Formula & Symmetry & System & Functional & Remark & Result \\
\hline
Ti$_2$Pd$_2$Ag & P4/mbm, no. 127 & (100) facet, thickness t = 14.8 Å & PBEsol & - & surface energy γ 2.0 J/m2 \\
SrZnSb$_2$ & I4/mmm, no. 139 & - & PBEsol & without LO-TO splitting & highest-frequency Γ mode without LO–TO splitting 185 1/cm \\
BaZnGa2Al & I-4m2 & neutral Ar interstitial, 25-atom cell, from the pure elements & r²SCAN & - & ΔE$_f$ 5.0 eV \\
Hf$_8$Zr$_2$C$_7$N & P1, no. 1 & dopants on nearby sites & PBEsol & doubtful & E$_{int}$ of the pair (< 0 for attraction) 0.049 eV \\
Pt$_4$Si & P4/nmm, no. 129 & (100) facet, thickness t = 5.9 Å & r2SCAN+D3(BJ) & - & workfunction 5.4 eV \\
Te$_4$O$_9$ & R$\bar{3}$, no. 148 & Cu replacing Te (Cu$_{Te}$) (6-fold site), 1 of 8 replaced & HLE17 & - & computed widest gap in the density of states around E$_F$ 1.833 eV; computed gap between the highest occupied and lowest unoccupied levels 0.000 eV \\
Au$_7$AgGa$_2$Sb$_2$ & I4/mmm, no. 139 & neutral Au vacancy (V$_{Au}$) (12-fold site), pure-element reservoirs, 24-atom supercell & PET-OMAD-S (machine-learned potential) & - & ΔE$_f$ 0.6 eV \\
Mo$_3$InS$_3$ & P6$_3$/m, no. 176 & (0001) facet, thickness t = 8.8 Å & HSE06 & - & computed band gap E$_g$ 0.0 eV \\
Mg$_3$Cd$_3$SSe$_5$ & Cm, no. 8 & - & r²SCAN & - & polycrystalline transverse sound velocity 1.958 km/s; Debye temperature Θ$_D$ from the average sound velocity 219.0 K \\
Ba$_2$Zn$_2$SiSn & P$\bar{6}$m2, no. 187 & (11$\bar{2}$0) facet, thickness t = 9.0 Å & r²SCAN & - & IP 3.2 eV \\
Ag$_2$CuPS$_4$ & I$\bar{4}$, no. 82 & - & PBEsol & - & average volume per atom 19 Å3/atom \\
NbW4Mo & Cmm2 & (100) surface, 9.5 Å film & EV93 & - & density of states N(E) averaged over approximately E$_F$ ± 0.2 eV 0.806 states/eV per atom \\
Fe$_2$Co$_8$Ni$_5$Pd & Cm, no. 8 & - & EAM (force field) & - & compression modulus 167 GPa \\
Sr3V2O8 & R-3m & Al substituting for V, 12.5% Al & r²SCAN & doubtful: the cell's symmetry or starting geometry may have kept it from a lower structure & mean distance between the dopant and its 4 nearest neighbours 1.736 Å \\
LiFeTi$_2$O$_6$ & R3, no. 146 & - & HSE06 & not the ground state & C44 67.61 GPa; maximum local spin moment 4.160 μB; polycrystalline Poisson's ratio ν (Hill average) 0.287; speed of sound (longitudinal, polycrystalline) 8.108 km/s; polycrystalline transverse sound velocity 4.432 km/s; Debye temperature Θ$_D$ from the average sound velocity 682.9 K \\
Ba5InAl5 & P-6m2 & neutral H interstitial, 33-atom cell, from the pure elements & r²SCAN & - & ΔE$_f$ -0.5 eV \\
Cd$_8$TeSe$_4$S$_3$ & P3m1, no. 156 & - & PET-OMAD-S+D3(BJ) (machine-learned potential) & - & arithmetic mean of the Voigt and Reuss shear moduli 13.90 GPa; Hill Young's modulus E$_H$ 38.58 GPa; C11 76.00 GPa; C12 51.17 GPa; C13 42.91 GPa; C33 88.57 GPa \\
Mn$_6$FeCo$_5$ & Immm, no. 71 & - & PBEsol & - & average volume per atom 11 Å3/atom \\
La3Si2C2 & I4/mmm & (100) surface, 5.7 Å film & LDA & doubtful: it includes the strain energy of another functional's geometry & surface energy γ 1.4 J/m2 \\
CaYRh$_4$Ge$_4$ & Cmmm, no. 65 & - & r²SCAN & - & density of states N(E) averaged over approximately E$_F$ ± 0.4 eV 0.417 states/eV per atom \\
TaNb$_2$WP$_4$ & Pmm2, no. 25 & Ti replacing Nb (Ti$_{Nb}$) (site 2 of 2), 1 of 8 replaced & r2SCAN+SOC & - & density of states N(E) averaged over approximately E$_F$ ± 0.4 eV 0.304 states/eV per atom \\
Ta3Mo3C4 & P4mm & (110) surface, 4.4 Å film & PBEsol & - & workfunction 3.7 eV \\
marcasite-type ruthenium dinitride & - & Ni replacing Ru (Ni$_{Ru}$), 1 of 8 replaced & optPBE-vdW & - & density of states N(E) averaged over approximately E$_F$ ± 0.4 eV 0.475 states/eV per atom \\
InNiF$_6$ & R$\bar{3}$, no. 148 & (10$\bar{1}$0) facet, thickness t = 4.4 Å & HSE06 & doubtful: the cells may be in different spin or electronic states, so their differences needn't come from the stated change & computed band gap E$_g$ 3.1 eV \\
InSn & Pmmn, no. 59 & - & LDA & - & density of states N(E) averaged over approximately E$_F$ ± 0.2 eV 0.469 states/eV per atom; average electron speed at the Fermi level 10.79 10⁵ m/s \\
In$_2$Ga$_2$AlAs$_5$ & I$\bar{4}$m2, no. 119 & neutral As antisite on the In site (As$_{In}$), pure-element reservoirs, 30-atom supercell & LDA & doubtful: it includes the strain energy of another functional's geometry & ΔE$_f$ 1.7 eV \\
Ba2Ag3Se2S2 & I4/mmm & (100) surface, 9.5 Å film & r²SCAN & - & density of states N(E) averaged over approximately E$_F$ ± 0.2 eV 0.282 states/eV per atom \\
CaRhSb2 & P4/nmm & - & PET-OMat-S (machine-learned potential) & - & average volume per atom 24 Å3/atom \\
BeZn17Te18 & R3m & - & HSE06 & - & computed widest gap in the density of states around E$_F$ 2.292 eV; computed gap between the highest occupied and lowest unoccupied levels 2.292 eV \\
SrAl$_6$ & P4/mmm, no. 123 & - & r2SCAN-L & - & density of states N(E) averaged over approximately E$_F$ ± 0.4 eV 0.299 states/eV per atom \\
RuZn$_2$Si & - & (10$\bar{1}$0) slab, ~10 Å thick, indexed on the ordered crystal's axes, outermost Ru replaced by Co & HSE06 & doubtful & density of states N(E) averaged over approximately E$_F$ ± 0.2 eV 0.283 states/eV per atom \\
Y2IrSi & Amm2 & (010) surface, 4.1 Å film & HSE12 & - & computed band gap E$_g$ 0.0 eV \\